We ran HSE12 on Pt₂Ge (space group No. 139) (lattice fixed to that of Pt₂Si) and found that its density of states within about 0.2 eV of the Fermi level is 0.196 states/eV per atom and its mean Fermi velocity is 13.12 10⁵ m/s. We ran LDA on CuLaSc₂ (space group No. 99) and found that its density of states within about 0.2 eV of the Fermi level is 1.637 states/eV per atom, its mean Fermi velocity is 2.045 10⁵ m/s and its largest spin moment on one atom is 0.000 μB.